| Compound | Space group | Case | Theory | Result |
|---|---|---|---|---|
| Cu2ZnGeTe4 | C2 | - | HSE12s | calculated band gap 0.61 eV |
| tetragonal Ti5Co3 | P4/mmm | at 3 GPa | PET-OMat-S (machine-learned potential) | cell volume per atom 13.7 Å3/atom |